Q: What does DFT-LDA give for the (010) surface of MgSiP2 [Pna21] (4.0 Å film)?
A: The electron affinity is 4.29 eV.

Task: estimate the HSE06@PBE result for an atomically thin sheet of monoclinic In2GaSe3 [Cm, monoclinic] (number of layers: 2) (remark: doubtful).
Answer: electron affinity 4.18 eV

Q: What does GGA-PBEsol give for the vacancy-ordered double perovskite Cs2TeI6(111) surface (13.4 Å slab)?
A: The electron affinity is 4.32 eV.

Q: What does GGA-PBEsol give for the (100) surface of LiGaO2 [Pna21] (8.1 Å film)?
A: The electron affinity is 3.76 eV.

Q: What does HSE06@PBE give for the rhombohedral Mg2AsI(11-20) surface [R3m, rhombohedral] (6.7 Å slab)?
A: The electron affinity is 3.34 eV.

Q: What does GGA-PBEsol give for the orthorhombic MgZnO2(010) surface [Pmc2_1, orthorhombic] (5.6 Å slab)?
A: The electron affinity is 3.36 eV.

Q: What does DFT-LDA give for a sheet of Hf2ZrS6?
A: The electron affinity is 5.48 eV.

Task: estimate the RPBE result for the orthorhombic MgAgN(010) surface [Pnma, orthorhombic] (3.6 Å slab).
Answer: electron affinity 3.39 eV

Task: estimate the revPBE result for the orthorhombic Ga3PAsSb(100) surface [Imm2, orthorhombic] (8.1 Å slab).
Answer: electron affinity 3.89 eV

Task: estimate the HSE06@PBE result for the tetragonal SiGe5(100) surface [I-4m2, tetragonal] (H-terminated 6.0 Å slab).
Answer: electron affinity 2.82 eV

Task: estimate the rSCAN result for the (110) surface of Ge [Ia-3] (7.4 Å film, hydrogen-capped).
Answer: electron affinity 3.90 eV

Task: estimate the rev-vdW-DF2 result for an atomically thin sheet of monoclinic WMoO6 [Pm, monoclinic] (1L) (remark: doubtful).
Answer: electron affinity 7.15 eV

Task: estimate the GGA-PBEsol result for the PbFCl-type YOCl(100) surface (3.9 Å slab).
Answer: electron affinity 1.89 eV

Task: estimate the DFT-LDA result for an atomically thin sheet of monoclinic W2SSe2Te [Cm, monoclinic] (1L) (remark: doubtful).
Answer: electron affinity 3.62 eV

Q: What does DFT-LDA give for a sheet of Janus SnSSe [P3m1] (3 layers) (remark: doubtful)?
A: The electron affinity is 5.26 eV.

Task: estimate the HSE06+D3(BJ) result for an atomically thin sheet of Al6Te2SSe3 (remark: doubtful).
Answer: electron affinity 3.50 eV

Task: estimate the HSE06@PBE result for an atomically thin sheet of monoclinic In3Se2S [Cm, monoclinic] (1L).
Answer: electron affinity 4.10 eV

Task: estimate the rev-vdW-DF2 result for an atomically thin sheet of orthorhombic Sn2MgO3 [Cmme, orthorhombic] (1L).
Answer: electron affinity 2.89 eV

Task: estimate the optB86b-vdW result for an atomically thin sheet of trigonal In2SeS [P-3m1, trigonal] (number of layers: 3) (remark: doubtful).
Answer: electron affinity 4.84 eV

Q: What does PBE0@PBE give for an atomically thin sheet of orthorhombic Sb2Se3 [Pnma, orthorhombic] (number of layers: 2)?
A: The electron affinity is 3.77 eV.
When Sb2Se3 (Pnma) is measured, the electron affinity is 4.15 eV.

Q: What does r²SCAN give for the (11-20) surface of SrAl2Si2 [P-3m1] (6.3 Å film)?
A: The electron affinity is 3.80 eV.

Q: What does r²SCAN give for the trigonal Cd4As2S(11-20) surface [P3m1, trigonal] (4.4 Å slab)?
A: The electron affinity is 3.34 eV.

Task: estimate the GGA-PBEsol result for the trigonal Ge2Sn(11-20) surface [P-3m1, trigonal] (H-terminated 6.3 Å slab).
Answer: electron affinity 3.63 eV

Q: What does PBE+D3(BJ) give for an atomically thin sheet of hexagonal GaTe (number of layers: 3)?
A: The electron affinity is 4.17 eV.